Calculated properties

gaseous Hf(GeH3)(NMe2)3⁺, doublet, cation of: tris(dimethylamido)(germyl)hafnium
functional: ωB97X-D3(BJ)
Hirshfeld charge q(Hf): 0.73 e
Hirshfeld charge on the germyl ligand: 0.15 e
q_Hirshfeld per NMe2 ligand: 0.04 e
Hirshfeld spin on Hf: 0.21
Hirshfeld spin population on the germyl ligand: 0.40
Hirshfeld spin population of each N(CH₃)₂ group: 0.12